Calculated properties

At the transition-state theory on HSE06-D3(BJ)//r2SCAN+rVV10 level, the reaction Mo(CO)6 → MoC6O6(NH2)* (in which the surface's Si-N bond parts, with what it took from the surface in brackets) at a full inhibitor layer of pivalic acid (bound by tBuCOOH + NH2* → C5H9O2* + NH3; 3.4 per nm²) on amorphous Si3N4 with 4.3×10¹⁴ cm⁻² NH2 and 4.3×10¹⁴ cm⁻² NH (10 Pa gas pressure, 1.16 nm² cell) (remark: not checked against measurements; from a constrained structure, not a true saddle; its edge-sharing tetrahedra may be unusually reactive; one patch of a glass that a learned potential made; the slab has a lower form; with estimated vibrations) shows a log10 of the surface reaction rate constant relative to the adsorbed state, k in s⁻¹, T = 250 °C of -37.9.
At the transition-state theory on optB88-vdW//r2SCAN+rVV10 level, the reaction Hf(NMe2)4 → Hf(NMe2)3* + NMe2* (Hf(NMe2)4 = tetrakis(dimethylamido)hafnium) on (2×1) oxygen-covered Mo(110) surface (½ ML in threefold sites) (10 Pa gas pressure, 1.12 nm² cell) (remark: r2SCAN+rVV10 missed its lab check on sticking probabilities; from a constrained structure, not a true saddle; the adsorbed molecule has a nearly broken bond; with estimated vibrations) shows a log10 of the surface reaction rate constant relative to the adsorbed state, k in s⁻¹, T = 250 °C of -17.9.
At the transition-state theory on HSE06-D3(BJ)//r2SCAN+rVV10 level, the reaction [C5H13O2Si]* + Ru(PhEt)(Et-chd) → [C5H13O2Si]Ru(PhEt)* + Et-chd (Ru(PhEt)(Et-chd) = (1-ethyl-1,4-cyclohexadiene)(ethylbenzene)ruthenium) at a full inhibitor layer of trimethoxy(propyl)silane (bound by Si(nPr)(OMe)3 + H* → SiC5H13O2* + CH4O; 2.8 per nm²), less one molecule per cell, on amorphous SiO2 with 4.1 OH per nm² (1.45 nm² cell, gas at 10 Pa) (remark: not checked against measurements; from a constrained structure, not a true saddle; one patch of a glass that a learned potential made; the constraint may raise the top; the products lie above the transition state; the slab has a lower form; with estimated vibrations) shows a log10 of the surface reaction rate constant relative to the adsorbed state, k in s⁻¹, T = 250 °C of -17.5.
At the transition-state theory on rev-vdW-DF2//r2SCAN+rVV10 level, the reaction [C5H14NSi]* + Ru(EtCp)(dmpd) → dmpd* + [C5H14NSi]Ru(EtCp)* (Ru(EtCp)(dmpd) = (2,4-dimethylpentadienyl)(ethylcyclopentadienyl)ruthenium) at a full inhibitor layer of (dimethylamino)trimethylsilane (bound by SiMe3(NMe2) → SiC5H14N* + ½ H2; 1.9 per nm²) on clean Ru(0001) (10 Pa gas pressure, 1.57 nm² cell) (remark: not checked against measurements; from a constrained structure, not a true saddle; with estimated vibrations) shows a log10 of the surface reaction rate constant relative to the adsorbed state, k in s⁻¹, T = 250 °C of -30.0.
According to transition-state theory on optB88-vdW//r2SCAN+rVV10, the reaction Mo(NMe2)4 → Mo(NMe2)3* + NMe2* (Mo(NMe2)4 = tetrakis(dimethylamido)molybdenum) at a full inhibitor layer of acetylacetone (enol) (bound by Hacac → C5H7O2* + ½ H2; 2.7 per nm²) on clean W(110) (10 Pa gas pressure, 1.48 nm² cell) (remark: not checked against measurements; a structure isn't fully relaxed; from a constrained structure, not a true saddle; its electronic state is in doubt; the inhibitors move aside, over an unknown barrier; with estimated vibrations) has a log10 of the surface reaction rate constant relative to the adsorbed state, k in s⁻¹, T = 250 °C of -46.2.
At the transition-state theory on HSE06-D3(BJ)//r2SCAN+rVV10 level, the reaction O-[C3H9Si]* + GaCl3 → O-GaCl2* + [C3H9Si]Cl at a full inhibitor layer of (dimethylamino)trimethylsilane (bound by SiMe3(NMe2) + H* → SiC3H9* + C2H7N; 2.7 per nm²) on a-Al2O3 with an OH site density of 7.2 sites/nm² (10 Pa gas pressure, 1.11 nm² cell) (remark: not checked against measurements; one patch of a glass that a learned potential made; the slab has a lower form; with estimated vibrations) shows a log10 of the surface reaction rate constant relative to the adsorbed state, k in s⁻¹, T = 250 °C of -2.8.
According to transition-state theory on rev-vdW-DF2//r2SCAN+rVV10, the reaction O-H* + PCl3 → O-PCl2* + HCl on amorphous Si2N2O (1.7 NH2/nm², 3.4 OH/nm², 3.4 NH/nm²) (10 Pa gas pressure, 1.18 nm² cell) (remark: this method missed its lab check on sticking probabilities; its edge-sharing tetrahedra may be unusually reactive; one patch of a glass that a learned potential made; the slab has a lower form; with estimated vibrations) has a log10 of the surface reaction rate constant relative to the adsorbed state, k in s⁻¹, T = 250 °C of 2.0.
According to transition-state theory on optB88-vdW//r2SCAN+rVV10, the reaction HfCp(NMe2)3 → C11H22HfN3* + H* (by C-H scission; HfCp(NMe2)3 = (cyclopentadienyl)tris(dimethylamido)hafnium) at a full inhibitor layer of butanethiol (bound by BuSH → C4H9S* + ½ H2; 6.1 per nm²) on clean Cu(111) (10 Pa gas pressure, 1.48 nm² cell) (remark: not checked against measurements; a surface atom is drawn up, over an unknown barrier; from a constrained structure, not a true saddle; with estimated vibrations) has a log10 of the surface reaction rate constant relative to the adsorbed state, k in s⁻¹, T = 250 °C of -25.6.
At the transition-state theory on rev-vdW-DF2//r2SCAN+rVV10 level, the reaction O-H* + HfCp2Cl2 → O-Hf(C5H5)Cl2* + CpH (HfCp2Cl2 = dichlorobis(cyclopentadienyl)hafnium) at a full inhibitor layer of (dimethylamino)trimethylsilane (bound by SiMe3(NMe2) + H* → SiC3H9* + C2H7N; 2.5 per nm²) on a-HfO2 with an OH site density of 6.7 sites/nm² (10 Pa gas pressure, 1.19 nm² cell) (remark: not checked against measurements; from a constrained structure, not a true saddle; one patch of a glass that a learned potential made; with estimated vibrations) shows a log10 of the surface reaction rate constant relative to the adsorbed state, k in s⁻¹, T = 250 °C of -16.0.
At the transition-state theory on rev-vdW-DF2//r2SCAN+rVV10 level, the reaction Ru(CO)3(tmm·H)* + H2 → Ru(CO)2(tmm·H)(H2)* + CO on amorphous Ta2O5 substrate (OH density 4.7/nm²) after the Ru(tmm)(CO)3 precursor chemisorbs on O-H* without ligand loss to give O-Ru(CO)3(tmm·H)* (10 Pa gas pressure, 1.27 nm² cell) (remark: not checked against measurements; a lower path may exist; one patch of a glass that a learned potential made; the slab has a lower form; with estimated vibrations) shows a log10 of the surface reaction rate constant relative to the adsorbed state, k in s⁻¹, T = 250 °C of -1.7.
According to transition-state theory on rev-vdW-DF2//r2SCAN+rVV10, the reaction Ge-H* + SiMe3(NMe2) → Ge-SiMe3* + HNMe2 (SiMe3(NMe2) = (dimethylamino)trimethylsilane) on Si0.5Ge0.5(100), with OH on each dimer's Si and H on its Ge, on alternate sides of the row (10 Pa gas pressure, 1.22 nm² cell) (remark: this method missed its lab check on sticking probabilities; one random arrangement of the alloy; with estimated vibrations) has a log10 of the surface reaction rate constant relative to the adsorbed state, k in s⁻¹, T = 250 °C of -0.2.
According to transition-state theory on optB88-vdW//r2SCAN+rVV10, the reaction SiMe3(NMe2) → SiC4H12N* + CH3* (SiMe3(NMe2) = (dimethylamino)trimethylsilane) on bare WC(0001), ending in W (0.88 nm² cell, gas at 10 Pa) (remark: r2SCAN+rVV10 missed its lab check on sticking probabilities; a lower, reacted state exists; with estimated vibrations) has a log10 of the surface reaction rate constant relative to the adsorbed state, k in s⁻¹, T = 250 °C of 4.1.
At the transition-state theory on rev-vdW-DF2//r2SCAN+rVV10 level, the reaction O-H* + Ru(tmm)(CO)3 → O-Ru(CO)3(tmm·H)* (Ru(tmm)(CO)3 = tricarbonyl(trimethylenemethane)ruthenium) at a full inhibitor layer of butylphosphonic acid (bound by BuPO3H2 + OH* → PC4H10O3* + H2O; 3.4 per nm²) on a-TiO2 with an OH site density of 4.1 sites/nm² (10 Pa gas pressure, 1.46 nm² cell) (remark: not checked against measurements; from a constrained structure, not a true saddle; one patch of a glass that a learned potential made; with estimated vibrations) shows a log10 of the surface reaction rate constant relative to the adsorbed state, k in s⁻¹, T = 250 °C of -44.8.
At the transition-state theory on rev-vdW-DF2//r2SCAN+rVV10 level, the reaction HfCl4 → HfCl3* + Cl* at a full inhibitor layer of acetylacetone (enol) (bound by Hacac → C5H7O2* + ½ H2; 2.7 per nm²) on clean Co(0001) (10 Pa gas pressure, 1.47 nm² cell) (remark: not checked against measurements; from a constrained structure, not a true saddle; the inhibitors move aside, over an unknown barrier; the top may be a constrained point on the way into the layer; with estimated vibrations) shows a log10 of the surface reaction rate constant relative to the adsorbed state, k in s⁻¹, T = 250 °C of 11.8.
According to transition-state theory on optB88-vdW//r2SCAN+rVV10, the reaction TiCl4 → TiCl3* + Cl* (with one of the surface's OH pulled off it and onto the Ti, so that the unit has no bond to the surface) on Cu2O(100) with bridging OH at an areal density of 5.6/nm², standing in for copper's native oxide (10 Pa gas pressure, 1.43 nm² cell) (remark: r2SCAN+rVV10 missed its lab check on sticking probabilities; includes a rearrangement of the surface) has a log10 of the surface reaction rate constant relative to the adsorbed state, k in s⁻¹, T = 250 °C of 12.1.
At the transition-state theory on HSE06-D3(BJ)//r2SCAN+rVV10 level, the reaction [C5H13O2Si]* + Ru(tmm)(CO)3 → [C5H13O2Si]Ru(tmm)(CO)2* + CO (Ru(tmm)(CO)3 = tricarbonyl(trimethylenemethane)ruthenium) at a full inhibitor layer of trimethoxy(propyl)silane (bound by Si(nPr)(OMe)3 + H* → SiC5H13O2* + CH4O; 2.0 per nm²) on amorphous WO3 surface bearing 4.1 OH groups per square nanometer, a model of the native oxide on W metal (10 Pa gas pressure, 1.46 nm² cell) (remark: not checked against measurements; an unconfirmed saddle; one patch of a glass that a learned potential made; with estimated vibrations) shows a log10 of the surface reaction rate constant relative to the adsorbed state, k in s⁻¹, T = 250 °C of -6.4.
According to transition-state theory on optB88-vdW//r2SCAN+rVV10, the reaction aniline → NHPh* + H* (by N-H scission) on bare RuO2(110) (1.18 nm² cell, gas at 10 Pa) (remark: r2SCAN+rVV10 missed its lab check on sticking probabilities; its electronic state is in doubt; r2SCAN+rVV10's magnetism here may be an artefact) has a log10 of the surface reaction rate constant relative to the adsorbed state, k in s⁻¹, T = 250 °C of 10.6.
According to transition-state theory on rev-vdW-DF2//r2SCAN+rVV10, the reaction Mo(PhEt)2 → Mo(PhEt)* + PhEt* (Mo(PhEt)2 = bis(ethylbenzene)molybdenum) at a full inhibitor layer of acetylacetone (enol) (bound by Hacac → C5H7O2* + ½ H2; 3.4 per nm²), less one molecule per cell, on bare TiN(100) (1.78 nm² cell, gas at 10 Pa) (remark: not checked against measurements; from a constrained structure, not a true saddle; its electronic state is in doubt; with estimated vibrations) has a log10 of the surface reaction rate constant relative to the adsorbed state, k in s⁻¹, T = 250 °C of -41.2.